Within rev-vdW-DF2, the band of the rock of CH3 bonded to N (mixed with the antisymmetric deformation of CH3 bonded to N; the highest in wavenumber of 4 such; 2 modes per cell) at the reacting site after the step N-H* + Hf(NMe2)4 → N-Hf(NMe2)3* + HNMe2 on amorphous Si$_3$N$_4$ slab bearing 4.3 NH$_2$ and 4.3 NH per square nanometer of surface (A$_{cell}$ = 1.2 nm²) (remark: not checked against measurements; one small patch, and a learned potential made the glass; the product may have lower forms) is found to have a surface-normal component of the infrared intensity per cell of 20 km/mol. a regular Si-O bond near the interface of SiO$_2$-covered Si$_{0.75}$Ge$_{0.25}$(001) strained to the Si lattice constant (0.8 Å into the amorphous SiO2 from interface 1, total charge 0, reaction: among the atoms of Si-O + HCl, a step that breaks Cl-H and forms Si-Cl and O-H) was studied in HSE06 (remark: one path at one site in one model; not checked against measurements), where its energy difference between final and initial states, E$_f$ − E$_i$ equals 1.18 eV. Within harmonic transition-state theory on r2SCAN+rVV10//rev-vdW-DF2, the reaction Rh(EtCp)(chd)* + O* → Rh(cyclo[C(CHCH3)CHCHCHCH])(chd)* + OH* on Rh(100) (chd: 1,3-cyclohexadiene) (remark: the same calculation in rev-vdW-DF2 missed its lab check on barriers; a bond is so stretched that an adsorbate may be little more than its pieces; an adsorbate's ring lies on the surface, and has nearly left its metal) is found to have a log10 of the reverse rate coefficient in s⁻¹ per surface site at 300 °C, for unit coverages of the reacting species of -25.0. the aqueous cleavage of the Si-O bond of Si(OH)2F-OSi(OH)3 (a cluster model of SiO2) by water (2 further explicit waters, in pure water, associative path) was studied in r2SCAN-D4/SMD//B3LYP-D4 (remark: this method missed its lab check), where its Gibbs energy change ΔG for forming the prereaction complex from the separated reactants at 25 °C equals -5.7 kJ mol⁻¹, its relative Gibbs energy of TS1 (Si-O formation, 25 °C, separated reactants taken as zero) equals 26.2 kJ mol⁻¹, its G(first intermediate, adduct) − G(separated reactants) at 25 °C equals 24.8 kJ mol⁻¹, its ΔG(IM2) relative to isolated reactants (adduct, T = 25 °C) equals 46.2 kJ mol⁻¹, its Gibbs free energy of the third intermediate (adduct) relative to the separated reactants at 25 °C equals 41.8 kJ mol⁻¹ and its Gibbs free energy of the fourth transition state (Si-O bond cleavage) relative to the separated reactants at 25 °C equals 44.2 kJ mol⁻¹.